DFT results

We ran r2SCAN with spin–orbit coupling on AlCrGa [No. 131] and found that its orbital moments (spins along c, Cr) is -0.007 μB and its orbital moments (spins along a, Cr) is -0.010 μB.